Simulation summary

RuSi (Pm-3m), Cl at a vacancy trap on the Si sublattice, Cl next to 8 Ru and 6 Si by r²SCAN → Bader charge of Cl -0.55 e, Bader volume of Cl 13.3 Å³
Ti5Si3 (P6_3/mcm), 0.2 at.% excess Ti by RPBE + transition-state theory with r2SCAN vibrations (remark: the same calculation in r2SCAN missed its lab check on diffusion in compounds; a lower path may exist) → Arrhenius activation energy at 300 °C of the net-transport (not tracer) diffusivity of whole formula units (in the basal plane) 4.59 eV, log10 of the net-transport (not tracer) diffusivity of whole formula units in cm²/s at 100 °C (in the basal plane) -61.6, log10 of the net-transport (not tracer) diffusivity of whole formula units in cm²/s at 300 °C (in the basal plane) -39.9, log10 of the net-transport (not tracer) diffusivity of whole formula units in cm²/s at 400 °C (in the basal plane) -33.9
freestanding ZnO thin film with (10-10) orientation and 6 cation layers derived from the wurtzite structure (P63mc), 2×1 cell, with 2 HCl taken up on each face per 34 Å² cell by r2SCAN+rVV10 (remark: not checked against measurements) → mean bond length in cation layer 1 (counted from the surface, mean of both faces) 2.110 Å, mean bond length in cation layer 2 (counted from the surface, mean of both faces) 1.970 Å, mean bond length in cation layer 3 (counted from the surface, mean of both faces) 1.970 Å
orthorhombic Ta3N5, copper dopant on a tantalum site (Cu_Ta), on the 8f site with 6 N neighbours at a mean 2.09 Å, with the pure elements as reservoirs by r2SCAN with HSE06 band edges (remark: not checked against measurements) → formation energy with Fermi level in mid gap 7.69 eV, most stable charge with Fermi level in mid gap 2 e
vitreous ZrSiO4, reaction Zr-O + H2O → Zr-OH + H-O of one molecule with one Zr-O bond, at one 2.23 Å bond picked as typical, with the attacked Zr bonded to 7 O, and the leaving O to 4 Zr at angles of 97°, 109° and 140° to the bond by r2SCAN on r2SCAN+rVV10 geometries (remark: barely checked against measurements; a learned potential made the glass; other bonds change too; probably about 0.2 eV too low, to judge by coupled cluster on molecules; the search is unsure in glasses with a metal; includes the molecule's move from another atom, where it may react more easily; the attacked bond doesn't fully break) → activation barrier (from the molecule's lowest state beside the bond) 1.77 eV
amorphous InGaZnO4 (cooled at 3 K/ps), Zn atom (bonded to 4 O; 3.72 Å from the defect) at interstitial H (charge -1; as a hydroxyl; nearest metals Ga at 2.5 Å, Zn at 2.5 Å, In at 2.6 Å, In at 2.6 Å and Zn at 3.3 Å) by r²SCAN (remark: not checked against measurements; a learned potential made the glass; it may ionize in a larger cell; metals trap two of the electrons, and in HSE06 such forms are almost never as stable as charge +1; without the cell's charged background, about 0.2 eV higher per unit of positive charge; with the core hole its sign may differ) → initial-state Zn 1s binding-energy shift (relative to its element's mean in the defect-free film) -0.05 eV, initial-state Zn 1s binding-energy shift (relative to the same atom without the defect) -0.06 eV
gas-phase dissociative electron attachment e⁻ + 1,4-C6H4(NH2)2 → C6H7N2 (SMILES [NH]c1ccc(N)cc1) + H⁻, parent molecule: 1,4-diaminobenzene by ωB97M-V//ωB97X-D3(BJ) (remark: not checked against measurements) → thermochemical threshold energy at 0 K 2.89 eV
the reaction SiCl2I* → SiCl2* + I* on Co/Si-terminated CoSi(100) by optB88-vdW//rev-vdW-DF2 (remark: not checked against measurements) → reaction energy (each species adsorbed separately) 0.19 eV
amorphous In-Zn oxide (In:Zn = 1:3), H atom (neighbours Zn at 1.61 Å (which has 3 O), Zn at 1.76 Å (4 O); nearest O at 2.67 and 2.73 Å; H at 1.84 Å) at an O vacancy holding two H (charge +1; as two H on metals; the missing O was bonded to 2 In and 2 Zn; nearest metals Zn at 1.8 Å, Zn at 2.4 Å, In at 2.5 Å, In at 2.6 Å and Zn at 2.7 Å) by r²SCAN (remark: a learned potential made the glass; the structure isn't a minimum in HSE06; this form is never the stable one in HSE06) → isotropic ¹H hyperfine coupling 168 MHz, principal ¹H hyperfine value (smallest in size) 166 MHz, principal ¹H hyperfine value (middle in size) 166 MHz, principal ¹H hyperfine value (largest in size) 171 MHz
amorphous SiO2 surface carrying 4.1 × 10¹⁴ OH/cm², band of the O-H stretch of hydrogen-bonded OH bonded to Si (the lower in wavenumber of 2 such; one mode per cell) at the reacting site before the step O-H* + SiMe3(NMe2) → O-SiMe2(NMe2)* + CH4, 1.5 nm² cell by r2SCAN+rVV10 (remark: not checked against measurements; one small patch, and a learned potential made the glass) → infrared intensity (per cell, field normal to the surface) 0.1 km/mol
the aqueous reaction CH3C(O)OOH + SiH(OH)(AsH2)(SiH3) → CH3COOH + Si(OH)2(AsH2)(SiH3), undissociated molecules at 1 mol/L in pure water, no explicit solvent by r2SCAN-D4/SMD//B3LYP-D4 (remark: checked against only a few measurements) → Gibbs energy of reaction at 25 °C -426.0 kJ/mol
a free-standing (100) film of 2 cation layers cut from polar orthorhombic (Pca21) Hf0.5Zr0.5O2, polar axis c, Hf and Zr in alternate planes, with 2 × (O replaced by 2 F) on each face per 26 Å² cell by r2SCAN+rVV10 (remark: not checked against measurements) → change from the bulk in the spacing between cation layers 1 and 2 (counted from the polarization's positive face) 1.7 %
hydrogen interstitial (H_i) in a-In-Ga-Sn-O with In:Ga:Sn = 4:1:1, 155-atom sample no. 1, Fermi level at the conduction band minimum, against ½H2 by DD-PBE0 (remark: a learned potential made the glass; the activation energy is too high, to judge by measurements) → lowest formation energy plus long-range migration barrier (charge +1) 0.27 eV
IrO2 (P4_2/mnm), F at a vacancy trap on the Ir sublattice, F next to 2 Ir and 1 O, host O displaced off the lattice sites by r²SCAN (remark: rough, from a coarse k-mesh) → relaxation volume 1.3 Å³
pair of neutral Se and Sn atoms in vacuum, lowest electronic state found by scalar-relativistic r2SCAN → highest occupied orbital energy (2.2 Å apart) -6.48 eV
m-HfO2, oxygen–oxygen complex (O_i–O_i), charge -1, spin 1/2, about C1 symmetry, nucleus: Hf with 7 O at 2.05 to 2.25 Å, 3.02 Å from the atom with the most spin by PBEsol on HSE06 geometries (remark: this charge is never the stable one) → net spin on the atom (in its Voronoi cell) -0.006 electrons